DFT results

As2TeSe2 (C2/m); r2SCAN+rVV10; formation energy -0.09 eV per atom
Ba4Ga2TiTeO12 (C2/m); DFT-r2SCAN; formation energy -2.61 eV per atom
UCr7Zn24N32 (Cm, monoclinic); DFT-r2SCAN; formation energy -0.28 eV per atom
ThCeO4 (I41/amd, tetragonal); DFT-HSE06; formation energy -3.74 eV per atom
Nb2MgSe4 (Pbcn, orthorhombic); DFT-r2SCAN; formation energy -1.13 eV per atom
V2Al7BeMgCsO18 (R3m, rhombohedral); DFT-r2SCAN; formation energy -3.03 eV per atom
Ir3Ge2 (Cmcm, orthorhombic); DFT-r2SCAN; formation energy -0.19 eV per atom
In7TlP8S32 (P-4, tetragonal); HSE06+D3; formation energy -0.44 eV per atom